compound; system; functional; vacuum work function [eV]
ordered Ga0.2Al0.8; (001)-oriented film, thickness ≈ 12 Å, indexed as {311} in the underlying cubic cell, Tl substituted for the outermost Al; optB88-vdW; 3.85